DFT results

We ran r2SCAN+rVV10 on the (010) facet of Sc3ZrGaSi2Te (space group Cmcm) and found that its work function is 3.93 eV.